When Y3Ru3Ge2Si (P-62m) is calculated with DFT (r2SCAN), the compression modulus is 135 GPa.

We ran DFT (r2SCAN) on Ga5AuY (P4/mmm) and found that its reflectivity at 450 nm is 66 %, its reflectivity at 550 nm is 67 %, its reflectivity at 633 nm is 63 % and its reflectivity at 650 nm is 62 %.

When Mo2TlCs3O8 (P-3m1) is calculated with DFT (r2SCAN), the effective hole mass parallel to the ab plane is 3.1 m0 and the c-axis hole effective mass is 25 m0.

We ran r²SCAN+rVV10 shifted to the HSE06 gap on Ca2Tl3Cl7 (Cmmm) and found that its refractive index n along [100] at λ = 589 nm is 1.92, its refractive index along the b axis at 589 nm is 1.92 and its index of refraction for c-polarized light (589 nm) is 1.95.